Calculated properties

reaction Si2H5(g) → SiH2(g) + SiH3(g) by B2GP-PLYP-D3(BJ)//ωB97X-D3(BJ) (remark: not checked against measurements) => bond dissociation energy at 0 K 2.46 eV
cleavage of the ReS2–S bond in gas-phase ReS3 by B2GP-PLYP-D3(BJ)//ωB97X-D3(BJ) (remark: not checked against measurements; spin-contaminated) => bond dissociation energy at 0 K 5.25 eV
gas-phase dissociation ReO3(OMe) → ReO3 + OCH3 by ωB97M-V//ωB97X-D3(BJ) (remark: not checked against measurements) => bond dissociation energy at 0 K 4.07 eV
the gas-phase dissociation tBuF → CH3CFCH3 + CH3, parent molecule: tert-butyl fluoride by ωB97M-V//ωB97X-D3(BJ) (remark: not checked against measurements) => bond dissociation energy at 0 K 3.83 eV
cleavage of the TiCl(OH)–Cl bond in gas-phase TiCl2(OH) by B2GP-PLYP-D3(BJ)//ωB97X-D3(BJ) (remark: not checked against measurements) => bond dissociation energy at 0 K 4.67 eV
the gas-phase dissociation Se(SH) → Se + SH by ωB97M-V//ωB97X-D3(BJ) (remark: not checked against measurements) => bond dissociation energy at 0 K 2.68 eV
cleavage of the Ti(OH)2–O bond in gas-phase TiO(OH)2 by PBE0-D3(BJ)//ωB97X-D3(BJ) (remark: not checked against measurements) => bond dissociation energy at 0 K 6.60 eV
the gas-phase dissociation Ir(MeCp)(C2H4) → Ir(MeCp) + C2H4 by ωB97M-V//ωB97X-D3(BJ) (remark: not checked against measurements) => bond dissociation energy at 0 K 2.97 eV